DFT results

| formula | symmetry | functional | remark | heat of formation [eV atom⁻¹] |
|---|---|---|---|---|
| Pd2AgZn6 | #189 | GGA-PBEsol | - | -0.24 |
| Ca3NiIn3Ge2 | #189 | HSE06 | doubtful: it includes the strain energy of another functional's geometry | -0.52 |
| Zr2ScIr6Co3 | #12 | HSE06 | doubtful: it relaxed to a cell whose proportions differ from the given one's by over 8% | -0.73 |
| NaLiScSbS4 | #10 | BLYP | - | -1.33 |
| Ti3GaO6 | #146 | rMS-RPBEl | doubtful: it includes the strain energy of another functional's geometry | -2.43 |
| beta-NaFeO2-type zinc germanium nitride | - | GGA-PBEsol | - | -0.30 |
| Pd2Au2Cu | #12 | TPSS | doubtful: it includes the strain energy of another functional's geometry | -0.09 |
| CaY2Au3 | P4/mmm | r2SCAN+SOC | - | -0.93 |